At the HSE06 level, Ti at the Hf position in m-HfO2 (charge +1, spin 1/2, about C1 symmetry, nucleus: Ti with 7 O at 1.88 to 2.24 Å, part of the defect, 2.07 Å from the atom with the most spin) (remark: transition-metal guests' couplings missed their lab check; much of the isotropic part may be the PAW potential's error; the orbital term is left out, and may be large) shows a smallest-magnitude principal value of the ⁴⁷Ti hyperfine tensor of 2.68 MHz, a principal value of A(⁴⁷Ti) with the second-largest magnitude of 3.41 MHz, a ⁴⁷Ti principal hyperfine coupling constant (largest in magnitude) of 3.60 MHz and a core-polarization contribution to the ⁴⁷Ti isotropic hyperfine coupling of -1.80 MHz.
At the HSE06 level, Ti at the Si position in beta-Si3N4 in P63/m (charge -2, spin 1, about Cs symmetry, nucleus: Ti with 5 N at 1.96 to 2.67 Å, part of the defect and with the most spin) (remark: transition-metal guests' couplings missed their lab check; much of the isotropic part may be the PAW potential's error; the orbital term is left out, and may be large) shows a smallest-magnitude principal value of the ⁴⁷Ti hyperfine tensor of 22.8 MHz, a principal value of A(⁴⁷Ti) with the second-largest magnitude of 29.6 MHz, a ⁴⁷Ti principal hyperfine coupling constant (largest in magnitude) of 38.5 MHz and a core-polarization contribution to the ⁴⁷Ti isotropic hyperfine coupling of 42.2 MHz.
According to HSE06, a vacancy of O next to a vacancy of Ti in rutile TiO2 in P42/mnm (charge -1, spin 1/2, about C1 symmetry, nucleus: Ti with 6 O at 1.84 to 2.15 Å, 3.23 Å from the atom with the most spin) (remark: this charge is never the stable one) has a smallest-magnitude principal value of the ⁴⁷Ti hyperfine tensor of 0.40 MHz, a principal value of A(⁴⁷Ti) with the second-largest magnitude of 0.72 MHz, a ⁴⁷Ti principal hyperfine coupling constant (largest in magnitude) of 0.88 MHz and a core-polarization contribution to the ⁴⁷Ti isotropic hyperfine coupling of -0.06 MHz.